{"formula": "Na2U3Po6", "sg": "#12", "xc": "r2SCAN+rVV10", "formation energy [eV per atom]": -0.81}
{"formula": "RbPrCr2O8", "sg": "#164", "xc": "DFT-r2SCAN", "quadrupole coupling size (Cr) [MHz]": 2.75, "highest NQR line (Cr) [MHz]": 1.37}